Crystal & Space group & System & Theory & Remark & Specific surface energy [J/m^2] \\
\hline
Ga3PAs2 & No. 36 & (110)-oriented surface, film thickness 11.6 Å & PBEsol+D3(BJ) & doubtful: it includes the strain energy of another functional's geometry & 0.93 \\
HfZr2CN2 & No. 139 & (110)-oriented surface, film thickness 11.4 Å & r2SCAN+rVV10 & doubtful: it includes the strain energy of another functional's geometry & 1.96 \\